Simulation summary

monoclinic O8 Ti3 V1 in Cm, #8, -2% biaxial strain in the (001) plane / r2SCAN / distance from vanadium to the furthest atom in its first coordination sphere: 1.668 angstrom / perpendicular strain ε_⊥ along the (001) normal: 1.816 %
trigonal Ge1 S1 Se1 in P3m1, #156 / MACE-MPA-0+D3(BJ) (machine-learned potential) / cell volume per atom: 21.0 Å³/atom
hexagonal In1 N1 in P6̄m2, #187, started as WC type / PET-OMat-S (machine-learned potential) (remark: doubtful: it includes the strain energy of another functional's geometry) / energy relative to wurtzite: 548.9 meV/atom
rhombohedral ordered Hf₀.₅Zr₀.₅C in R3̄m, #166 / PBEsol / cell volume per atom: 12.5 Å³/atom
orthorhombic Mg1 W1 in Cmmm, #65, -3% biaxial strain in the (010) plane / PBEsol / lattice parameter along the a axis: 3.254 angstrom / lattice parameter b: 4.303 angstrom / cell parameter along the c axis: 4.557 angstrom / ρ: 10.83 g cm⁻³ / mean NN distance: 2.698 angstrom / shortest bond length from Mg to its first coordination sphere: 2.698 angstrom
hexagonal Co3 Ni1 in P6₃/mmc, #194 / PBEsol / ρ: 9.463 g cm⁻³ / mean NN distance: 2.435 angstrom / lattice parameter along the a axis: 4.903 angstrom / cell parameter along the c axis: 3.970 angstrom / minimum distance from Ni to any other atom: 2.443 angstrom
monoclinic Ge2 O3 Zn1 in C2/m, #12 / PBEsol / hole eff. mass (directional harmonic avg.): 1.188 mₑ
trigonal Nb1 Se3 Te1 Ti1 in P3m1, #156 / r²SCAN+rVV10 / calculated band gap: 0.00 eV